Calculated properties

Task: estimate the PET-MAD-S 1.6 (machine-learned potential) result for tetragonal InIr₂W [P4/mmm].
Answer: formation energy -0.24 eV/atom

Task: estimate the GGA-PBEsol result for tetragonal Co₃Cu [P4/mmm].
Answer: formation energy 0.10 eV/atom

Task: estimate the HSE result for Rh2IrAl3 [P4/mmm] (remark: doubtful: it includes the strain energy of another functional's geometry).
Answer: formation energy -1.30 eV/atom

Q: What does GGA-PBEsol give for hexagonal C₂STi₄Zn [P6̄m2]?
A: The formation energy is -0.99 eV/atom.

Q: What does r2SCAN+D3(BJ) give for rhombohedral Al₅As₄Bi₄Ga₃ [R3m] (remark: doubtful: it includes the strain energy of another functional's geometry)?
A: The formation energy is -0.17 eV/atom.

Q: What does r2SCAN+SOC give for orthorhombic AlAuTiZn [Pmmm]?
A: The formation energy is -0.43 eV/atom.

Task: estimate the r²SCAN result for rhombohedral Ga₂LiSc [R3̄m].
Answer: formation energy -0.48 eV/atom

Q: What does rev-vdW-DF2 give for GaS [R3m]?
A: The formation energy is -0.73 eV/atom.
In experiments on GaS (P63/mmc), the formation enthalpy is -1.01 eV/atom (298 K, combustion calorimetry).

Q: What does r²SCAN give for cubic NRuV₃ [Pm3̄m]?
A: The formation energy is -0.64 eV/atom.

Q: What does r²SCAN give for monoclinic Cd₃PbSe₆Zn₂ [Cm]?
A: The formation energy is -0.71 eV/atom.

Q: What does SevenNet-0 (machine-learned potential) give for AgAuSn [I4mm]?
A: The formation energy is -0.07 eV/atom.

Task: estimate the GGA-PBEsol result for rhombohedral AsB₂In₅Sb₆ [R3m].
Answer: formation energy 0.24 eV/atom